At the RPBE at r2SCAN's lattice level, a vacant O site next to a N substitutional on O in m-HfO<sub>2</sub> (charge +3, at a 3-fold site of O, C1 symmetry) shows a N-O bond distance at the defect site of 1.527 angstrom.